Bi₃SbS₃Te₃, neutral vacancy on the sulfur sublattice (V_{S}) (next to 4 Bi and 2 Sb) in a sheet, 20-atom supercell; PBEsol (remark: doubtful); electron affinity (EA): 4.5 eV
rhombohedral BiFeO3 (space group R3c); r2SCAN (remark: not the ground state); total magnetic moment per atom: 1.0 Bohr magnetons per atom; vs experimental value: BiFeO3 (perovskite): saturation moment per atom = 0.01 μB (in a saturating field, 5 K, weak ferromagnetism of canted antiferromagnet, epitaxial film, SQUID magnetometry)
MoReSbS₂ (space group Pm, monoclinic); PBE; mass per unit volume: 8.172 g/cm3; mean NN distance: 2.440 angstrom; length of lattice vector a: 6.524 angstrom; lattice constant b: 3.140 angstrom; cell length c: 9.604 angstrom; conventional unit-cell parameter β: 104.7 degrees
AlGa₄InN₆ (space group P3m1, trigonal), neutral aluminum-on-gallium antisite (Al_{Ga}) (site 1 of 4), supercell size: 36 atoms, reference: pure elements; PBE (remark: doubtful: it includes the strain energy of another functional's geometry); E_f: -2.0 eV